First-principles data

Task: estimate the r2SCAN with semicore states result for an O atom (bonded to 3 Ga at 1.87 to 1.90 Å) in non-crystalline In-Ga oxide of metal composition In:Ga = 1:5 (quenched, defect-free, sample ID 5) (remark: such values missed their lab check; a learned potential made the glass).
Answer: ¹⁷O C_Q 5.62 MHz

Task: estimate the r2SCAN with semicore states result for an O atom (bonded to 2 Ga and 1 Zn at 1.83 to 1.94 Å) (the lower in coupling of 2 such) in amorphous Ga-Zn oxide (Ga:Zn = 2:1) (defect-free, quenched sample 4) (remark: such values missed their lab check; a learned potential made the glass).
Answer: ¹⁷O C_Q 4.92 MHz

Q: What does HSE06 on r2SCAN geometries give for an O atom (bonded to 5 In; 3.56 Å from the defect) at an O vacancy (charge 0; the missing O was bonded to 3 In and 1 Ga; nearest metals Ga at 1.6 Å, In at 2.1 Å, In at 2.3 Å, In at 2.6 Å and In at 3.2 Å) in non-crystalline In-Ga oxide of metal composition In:Ga = 1:1 (remark: such values missed their lab check; a learned potential made the glass)?
A: The ¹⁷O C_Q is 2.02 MHz.

Q: What does LAK on r2SCAN geometries give for an O atom (neighbours Zn at 1.96 Å (which has 4 O), Zn at 2.01 Å (4 O), Zn at 2.09 Å (3 O), In at 2.11 Å (5 O); 2.73 Å from the defect) at an O vacancy holding one H (charge -1; as H on metal; the missing O was bonded to 2 In and 2 Zn; nearest metals Zn at 1.8 Å, In at 1.8 Å, Zn at 2.3 Å, In at 2.3 Å and Zn at 3.3 Å) in non-crystalline In-Zn oxide of metal composition In:Zn = 2:1 (remark: such values missed their lab check; a learned potential made the glass; the structure isn't a minimum in HSE06; it may ionize in a larger cell; metals trap two of the electrons, and in HSE06 such forms are almost never as stable as charge +1)?
A: The ¹⁷O C_Q is 1.24 MHz and the electric field gradient asymmetry parameter is 0.33.

Q: What does LAK on r2SCAN geometries give for an O atom (bonded to 2 In and 1 Ga at 1.84 to 2.12 Å) in a-In–Ga–Zn–O with cation ratio In:Ga:Zn = 2:3:1 (quenched, defect-free, sample ID 7) (remark: such values missed their lab check; a learned potential made the glass)?
A: The ¹⁷O C_Q is 4.40 MHz.

Q: What does LAK on r2SCAN geometries give for an O atom (bonded to 4 Zn; 3.36 Å from the defect) at an O vacancy holding two H (charge 0; as two H on metals; the missing O was bonded to 1 Ga and 3 Zn; nearest metals Ga at 1.8 Å, Zn at 2.0 Å, Zn at 2.7 Å, Zn at 2.8 Å and Zn at 3.1 Å) in amorphous Ga-Zn oxide (Ga:Zn = 1:5) (remark: such values missed their lab check; a learned potential made the glass; the sign means little, as η is near 1)?
A: The ¹⁷O C_Q is 1.61 MHz.

Q: What does LAK on r2SCAN geometries give for an O atom (bonded to 3 Ga at 1.85 to 1.95 Å) in Ga<sub>2</sub>O<sub>3</sub> in the amorphous state (quenched, defect-free, sample ID 8) (remark: such values missed their lab check; a learned potential made the glass)?
A: The ¹⁷O C_Q is 4.73 MHz.

Task: estimate the LAK on r2SCAN geometries result for an O atom (bonded to 3 In and 1 Ga at 1.92 to 2.39 Å) in non-crystalline In-Ga oxide of metal composition In:Ga = 2:1 (quenched, defect-free, sample ID 5) (remark: such values missed their lab check; a learned potential made the glass).
Answer: ¹⁷O C_Q 2.44 MHz

Task: estimate the r2SCAN with semicore states result for an O atom (bonded to 1 In and 3 Zn at 1.96 to 2.16 Å) in a-In–Ga–Zn–O with cation ratio In:Ga:Zn = 5:1:6 (quenched, defect-free, sample ID 7) (remark: such values missed their lab check; a learned potential made the glass).
Answer: ¹⁷O C_Q -2.28 MHz

Task: estimate the r2SCAN with semicore states result for an O atom (bonded to 2 In and 1 Ga at 1.88 to 2.11 Å) in non-crystalline In-Ga oxide of metal composition In:Ga = 1:2 (quenched, defect-free, sample ID 7) (remark: such values missed their lab check; a learned potential made the glass).
Answer: ¹⁷O C_Q 3.94 MHz

Q: What does HSE06 on r2SCAN geometries give for an O atom (bonded to 1 In, 1 Ga and 1 Zn; to 2 In, 1 Ga and 1 Zn without the defect; 2.43 Å from the defect) at an O vacancy with one H 3.1 Å away (charge -1; as H on metal; the missing O was bonded to 1 In, 1 Ga and 2 Zn; the metals nearest to the vacant site are In at 1.7 Å, In at 2.1 Å, Zn at 2.2 Å, Ga at 2.7 Å and Zn at 3.2 Å) in amorphous In-Ga-Zn oxide (In:Ga:Zn = 1:1:2) (remark: such values missed their lab check; a learned potential made the glass; metals trap two of the electrons, and in HSE06 such forms are almost never as stable as charge +1; includes a lasting rearrangement of the glass)?
A: The ¹⁷O C_Q is 4.58 MHz.

Q: What does r2SCAN give for an O atom (bonded to 1 In and 3 Zn; 3.74 Å from the defect) at interstitial H (charge -1; as a hydroxyl; nearest metals In at 2.3 Å, Zn at 2.3 Å, Zn at 2.6 Å, In at 2.7 Å and In at 2.8 Å) in amorphous In-Ga-Zn oxide (In:Ga:Zn = 3:1:1) (remark: such values missed their lab check; a learned potential made the glass; it may ionize in a larger cell; metals trap two of the electrons, and in HSE06 such forms are almost never as stable as charge +1)?
A: The ¹⁷O C_Q is 1.62 MHz and the electric field gradient asymmetry parameter is 0.43.